Calculated properties

Task: estimate the rev-vdW-DF2 result for Mg2Ga2Te2Se3 (space group No. 12).
Answer: volume per atom 26.0 Å3/atom

Task: estimate the r2SCAN result for Ni(Bi) in monoclinic Ba2BiTaO6 (substituted fraction x = 1/4).
Answer: substitution energy E_sub 1.00 eV

Task: estimate the OFR2 result for a (110)-oriented Ge3Se4 surface (space group No. 12) (film 14.3 angstroms in thickness).
Answer: DOS near E_F (about ±0.2 eV) 0.249 states/eV per atom

Q: What does HSE06 give for a (010)-oriented Sr3Al2Ge2 surface (space group No. 71) (film 9.6 angstroms in thickness)?
A: The work function φ is 3.25 eV.

Q: What does r2SCAN give for a (100)-oriented Co3Al2B2 surface (space group No. 65) (film 7.3 angstroms in thickness)?
A: The DOS near E_F (about ±0.2 eV) is 0.386 states/eV per atom, the electron spin polarization in an energy window around E_F is -9.73 % and the maximum local spin moment is 1.455 Bohr magnetons.

Task: estimate the r2SCAN result for neutral Sb(i) in Ba4Sb3 (space group No. 220) (28-atom supercell).
Answer: maximum displacement of a host atom from its unrelaxed position 0.451 Å

Q: What does HSE06 give for GdCo2B2 (space group No. 139)?
A: The net magnetization is 1.40 μB/atom.
Measurements on it find a saturation moment per atom of 1.4 μB (single crystal).

Q: What does PBEsol give for a (110)-oriented TiMoN surface (space group No. 109) (film 5.9 angstroms in thickness)?
A: The E_surf is 2.96 J m-2.

Q: What does SOGGA give for TiPtSe4 (space group No. 12) (remark: doubtful: it includes the strain energy of another functional's geometry)?
A: The heat of formation is -0.72 eV atom⁻¹.

Task: estimate the r2SCAN result for Mn2Co4Ga2C (space group No. 139) (remark: doubtful: it relaxed to a cell whose proportions differ from the given one's by over 8%).
Answer: DOS near E_F (about ±0.2 eV) 0.210 states/eV per atom, electron spin polarization in an energy window around E_F 75.69 %, Hill shear modulus 97.19 GPa, VRH Young's modulus 250.7 GPa, C11 295.2 GPa and C12 148.1 GPa

Task: estimate the HSE06 result for the (10-10) surface of Ti3MoAl2 (space group P-3m1) (7.7 Å film).
Answer: theoretical energy band gap 0.00 eV

Task: estimate the LDA result for the (101) surface of Ag2CdI4 (space group I-42m) (11.3 Å film).
Answer: theoretical direct band gap 2.079 eV

Task: estimate the r2SCAN result for a sheet of ZrSnTe2S2.
Answer: DOS near E_F (about ±0.4 eV) 0.182 states/eV per atom

Task: estimate the HSE06 result for a (110) film of RbScO2 (about 10 Å thick (on the ordered crystal's own axes), with Na for the outermost Rb).
Answer: theoretical energy band gap 4.12 eV

Q: What does PET-OMat-S (machine-learned potential) give for V3WRu2 (space group No. 65)?
A: The heat of formation is -0.22 eV atom⁻¹.

Q: What does LDA give for W(Nb) in YNb2Al4 (space group No. 139) (substituted fraction x = 1/8)?
A: The DOS near E_F (about ±0.4 eV) is 0.558 states/eV per atom.

Task: estimate the PBEsol result for Fe(Zn) in Zn2InPN4 (space group No. 31) (substituted fraction x = 1/8) (remark: doubtful).
Answer: theoretical widest gap in the density of states around E_F 0.913 eV

Q: What does PBEsol give for MnFe2Ni2 (space group No. 123) (remark: doubtful: it relaxed to a cell whose proportions differ from the given one's by over 8%)?
A: The DOS near E_F (about ±0.4 eV) is 1.111 states/eV per atom, the electron spin polarization in an energy window around E_F is 3.72 % and the maximum local spin moment is 2.505 Bohr magnetons.

Task: estimate the HSE06 result for PbCdSn2S4 (space group No. 6) (remark: doubtful: it includes the strain energy of another functional's geometry).
Answer: heat of formation -0.46 eV atom⁻¹

Q: What does PBEsol give for a (100)-oriented ThOsSi3 surface (space group No. 107) (film 10.5 angstroms in thickness)?
A: The work function φ is 4.16 eV.

Task: estimate the vdW-DF2 result for TaNbW6 (space group No. 44).
Answer: DOS near E_F (about ±0.2 eV) 0.368 states/eV per atom

Task: estimate the PET-OMat-S (machine-learned potential) result for neutral H(i) in VMo3N4 (space group No. 187) (32-atom supercell, referenced to the pure elements).
Answer: defect formation enthalpy ΔH_f 1.24 eV

Q: What does HSE06 give for Hf2Ta2Se2TeS5 (space group No. 8)?
A: The DOS near E_F (about ±0.4 eV) is 0.308 states/eV per atom.

Q: What does PBEsol give for Mo(Si) in Zn2SiO4-II (substituted fraction x = 1/6)?
A: The substitution energy E_sub is 5.16 eV.